## α-Al$_{2}$O$_{3}$ (space group R-3c, no. 167), Ge-vacancy pair (Ge$_\text{Al}$–V$_\text{Al}$), charge -1, spin 1/2, about C1 symmetry, nucleus: Al with 6 O at 1.91 to 1.93 Å, part of the defect, 3.75 Å from the atom with the most spin
hybrid DFT (HSE06) results
remark: the isotropic part lacks core polarization
smallest-magnitude principal value of the ²⁷Al hyperfine tensor: 0.36 MHz
aluminum-27 A-tensor principal value ranked second by magnitude: -0.69 MHz
principal ²⁷Al hyperfine coupling of largest magnitude: -0.70 MHz